Crystal, Space group, Method, Colour CIELAB (L*), Colour CIELAB (a*), Colour CIELAB (b*), Colour CIELAB (C*)
monoclinic Ga2In5Y4, P2/m, r²SCAN, 78, 2, -1, 2
monoclinic Ag3PdCa2, Cm, r²SCAN, 84, 0.00, 11, 11
rhombohedral Zn16Y2Si, R3m, r²SCAN, 84, -1, -4, 4
rhombohedral ordered HgTe0.5S0.5, R3m, r²SCAN+rVV10, 66, -1, 6, 7
orthorhombic TcZr2, Cmcm, r²SCAN, 78, -1, -2, 2
trigonal AuPd2Te3, P-3m1, r²SCAN, 86, 0.00, 0.00, 1
cubic GaInZn, F-43m, r²SCAN, 94, -1, 2, 2
tetragonal Zn2Rh2Sr, I4/mmm, r²SCAN, 80, 0.00, 1, 1
tetragonal Sn3ZnAg12, P4/mmm, r²SCAN, 90, 4, 14, 14
orthorhombic Zn3Hf2, Cmcm, r²SCAN, 72, 3, 2, 4
tetragonal ZrHfSb, P4/nmm, r²SCAN, 76, 1, 0.00, 1
monoclinic NbZr2Hf3N6, C2/m, r²SCAN, 92, -1, 7, 7